When Au₄Zr in I4/m (+2% biaxial (001) strain at constant perpendicular cell length) is calculated with EAM (force field), the strain-induced change in total energy is 11.72 meV/atom and the mean biaxial stress (tension positive) is 4.789 GPa.
We ran EAM (force field) on Cu₅NiPt₄ in P4/mmm ((001) biaxial strain, ε = -1%) (remark: doubtful: it relaxed to a cell whose proportions differ from the given one's by over 8%) and found that its strain-induced change in total energy is 1.121 meV/atom and its mean biaxial stress (tension positive) is -1.478 GPa.
We ran PET-OMat-S (machine-learned potential) on Ba₂Mg₂Sb₃ in C2/m (under uniaxial strain of +1% in the [001] direction, other dimensions fixed) and found that its strain-induced change in total energy is 0.670 meV/atom and its σ_uniaxial (tensile > 0) is 0.615 GPa.
We ran r²SCAN on ordered Hg₀.₅Zn₀.₅S₀.₇₅Te₀.₂₅ in R3m ((112̄0) biaxial strain, ε = +0.5%) and found that its strain-induced change in total energy is 0.242 meV/atom and its mean biaxial stress (tension positive) is 0.410 GPa.
We ran PET-MAD-S 1.6 (machine-learned potential) on Ba2ZnAsBi in P21/m (-2% biaxial strain in the (010) plane) and found that its strain-induced change in total energy is 4.954 meV/atom and its mean biaxial stress (tension positive) is -1.111 GPa.
We ran OFR2 on tantalum phosphide in I4₁md (uniaxial [110] strain of +1.6%) and found that its strain-induced change in total energy is 4.672 meV/atom and its σ_uniaxial (tensile > 0) is 6.192 GPa.
When B5P2Bi2Sb in R3m (-3.6% biaxial strain in the (11-20) plane) is calculated with PBEsol, the strain-induced change in total energy is 36.36 meV/atom and the mean biaxial stress (tension positive) is -10.33 GPa.
We ran rVV10 on C₁₃H₆Cl₂N₃O₂ in P2₁/c ((001) biaxial strain, ε = -1.5%) and found that its strain-induced change in total energy is 0.397 meV/atom and its mean biaxial stress (tension positive) is -0.361 GPa.